{"formula": "Rb2LiAs", "sg": "Cmcm", "case": "Mn substituting for Li, 1 in 8", "xc": "PET-OMat-S (machine-learned potential)", "substitution energy [eV]": 1.20}